DFT results

Mg2SnSiN4 (I-42m, tetragonal), pressure: 4.5 GPa
functional: DFT-PBEsol
electron effective mass: 0.24 electron masses

monoclinic indium niobate, (001) in-plane biaxial strain of +1%
functional: DFT-PBEsol
electron effective mass: 1.07 electron masses

C26H18N4Ni (Cmc21, orthorhombic), pressure: 3 GPa
functional: r2SCAN+rVV10
remark: doubtful
electron effective mass: 2.04 electron masses

GdAgOSe (P4/nmm, tetragonal)
functional: TASK
electron effective mass: 0.31 electron masses

C2Cl4N3P (Cmcm, orthorhombic), (001) in-plane biaxial strain of -0.5%
functional: rev-vdW-DF2
electron effective mass: 4.76 electron masses

sulfur (P21/c, monoclinic), [001] axis strained uniaxially by -2.4%
functional: rev-vdW-DF2
electron effective mass: 0.77 electron masses

lead zirconate (Amm2, orthorhombic), [001] axis strained uniaxially by +0.75%
functional: DFT-HSE06
electron effective mass: 0.35 electron masses

C8H8Br4 (P21/c)
functional: r2SCAN+D3(BJ)
remark: doubtful
electron effective mass: 2.38 electron masses

β-TaNO (P21/c, monoclinic), pressure: 5 GPa
functional: r2SCAN+SOC
electron effective mass: 0.86 electron masses

SrPbZr3O8 (Cm)
functional: DFT-HSE06
remark: doubtful
electron effective mass: 1.77 electron masses

Pb2ScBiO6 (R-3, rhombohedral), [0001] axis strained uniaxially by +0.75%
functional: DFT-PBEsol
electron effective mass: 0.54 electron masses

GeAt2 (P63mc)
functional: rev-vdW-DF2
electron effective mass: 0.17 electron masses

C4H10Br2CuN10 (P-1), at 8 GPa
functional: rVV10
remark: doubtful
electron effective mass: 3.79 electron masses

Cs2SiS3 (C2/m, monoclinic), [100] axis strained uniaxially by +2%
functional: DFT-r2SCAN
electron effective mass: 1.42 electron masses

Mg2Cd2S3Se (R-3m, rhombohedral)
functional: DFT-PBEsol
remark: doubtful
electron effective mass: 0.23 electron masses

silicon pyrophosphate (P63/m, hexagonal), (0001) in-plane biaxial strain of +2%
functional: DFT (LDA)
electron effective mass: 0.54 electron masses

Sn4TeS7 (P3m1), -1.5% biaxial strain in the (0001) plane
functional: r2SCAN-L
electron effective mass: 0.47 electron masses

IBr3 (P-1), at 4 GPa
functional: r2SCAN+D3(BJ)
remark: doubtful
electron effective mass: 0.26 electron masses

SrCaMgPAs (Cmc21, orthorhombic), +3.6% biaxial (100) strain at constant perpendicular cell length
functional: PBEsol+D3(BJ)
electron effective mass: 0.15 electron masses

C12H16CdN2S8 (C2/m, monoclinic), (010) in-plane biaxial strain of +0.8%
functional: DFT (LDA)
electron effective mass: 1.70 electron masses

C18H12N4 (P-1, triclinic), pressure: 0.5 GPa
functional: HSE06+D3
electron effective mass: 1.43 electron masses

LiIn5S4Se4 (P-42m, tetragonal)
functional: DFT-PBEsol
electron effective mass: 0.14 electron masses

ZnHfO3 (R-3, rhombohedral)
functional: DFT-PBEsol
electron effective mass: 0.39 electron masses

Hg3Mg5S7Se (P3m1, trigonal), (0001) in-plane biaxial strain of -2%
functional: rSCAN
electron effective mass: 0.21 electron masses

scandium oxyiodide (C2/m, monoclinic)
functional: rVV10
electron effective mass: 1.59 electron masses

benzonitrile (Pc, monoclinic)
functional: r2SCAN+D3(BJ)-ATM
electron effective mass: 2.20 electron masses

monoclinic aluminum niobate, [010] axis strained uniaxially by -0.75%
functional: WC
remark: doubtful
electron effective mass: 1.27 electron masses

InSbTe2 (C2/m, monoclinic)
functional: MS2
electron effective mass: 0.12 electron masses

Al6PAs5 (R3, rhombohedral)
functional: DFT-PBEsol
electron effective mass: 0.30 electron masses

PbMgSn2SeS3 (Cm)
functional: DFT-PBEsol
remark: doubtful: the gap is so narrow that the bands may be inverted
electron effective mass: 0.28 electron masses

nitrogen (C2/c, monoclinic), pressure: 6 GPa
functional: DFT (LDA)
electron effective mass: 1.45 electron masses

Ba2CrNbO6 (Fm-3m, cubic)
functional: TASK
remark: not the ground state; doubtful
electron effective mass: 0.48 electron masses